First-principles data

theta-Al2O3 in C2/m, (100) surface plane, 11.6 Å film; DFT (PBE); EA 2.68 eV [measured: Al2O3 (amorphous): electron affinity 3 eV]
ordered In0.375Al0.625Sb in Pm, neutral Al antisite on the Sb site (site 8 of 8), 32-atom cell; DFT (PBEsol); mean radial shift ⟨Δr⟩ of the defect's first neighbours (negative if inward) -0.102 Å; maximum change in position of a host atom 0.173 Å
GaInSSe in P-6m2, neutral S-site vacancy, 32-atom cell, from the pure elements; DFT-LDA (remark: doubtful: it includes the strain energy of another functional's geometry); defect formation energy 3.41 eV
Ni2Pd in P-3m1; r2SCAN meta-GGA (remark: doubtful: it includes the strain energy of another functional's geometry); ΔHf 0.08 eV per atom